Calculated properties

Compound & Symmetry & Method & Result \\
\hline
tetragonal NaInS$_2$ & I$\bar{4}$2d, tetragonal & AMSET without the carriers' screening of phonons (r2SCAN's bands fitted to HSE06's, with spin-orbit coupling) & AMSET electron drift mobility at T = 900 K 15 cm²/Vs; AMSET power factor at 900 K and optimal electron doping 2.7 μW/(cm K²); AMSET thermopower at n = 10¹⁹ cm⁻³ and T = 900 K -286 uV/K; zT_max (n-type, 900 K, assumed κ$_{lat}$) 0.21; electron drift mobility along the second-best axis at T = 900 K from AMSET 14 cm²/Vs; inverse electron lifetime due to polar phonons in the impurity-free crystal at 900 K 309.3 per ps \\
tetragonal CaRu$_2$Si$_2$ & I4/mmm, tetragonal & DFT-r2SCAN & crystal density 5.88 g/cm3; E$_{compound}$ − E$_{competing}$ phases -90 meV atom⁻¹; cohesive energy (E$_{coh}$) 5.59 eV atom⁻¹; total DOS at the Fermi energy 0.29 per eV per atom \\